Computed values

r²SCAN predicts that an O atom (bonded to 2 In and 2 Zn; 3.47 Å from the defect) at an O vacancy (charge +2; the missing O was bonded to 1 In, 1 Ga and 1 Zn; nearest metals Ga at 2.1 Å, In at 2.5 Å, Zn at 2.5 Å, In at 3.3 Å and Ga at 3.4 Å) in amorphous InGaZnO4 with a low mass density of 4.75 g cm⁻³ (remark: not checked against measurements; a learned potential made the glass; without the cell's charged background, about 0.2 eV higher per unit of positive charge; with the core hole its sign may differ) has an initial-state O 1s binding-energy shift (relative to its element's mean in the defect-free film) of 0.09 eV and an initial-state O 1s binding-energy shift (relative to the same atom without the defect) of 0.28 eV.